First-principles data

Calculations on a Rh substitutional on Zr in monoclinic zirconia (charge +1, spin 1, about C1 symmetry, nucleus: Rh with 6 O at 1.82 to 2.14 Å, part of the defect and with the most spin) with r2SCAN on HSE06 geometries (remark: transition-metal guests' couplings missed their lab check; the orbital term is left out, and may be large) yield a ¹⁰³Rh isotropic hyperfine coupling constant A_iso of 35.5 MHz and an anisotropic ¹⁰³Rh hyperfine constant b (A∥ = a + 2b) of -9.52 MHz.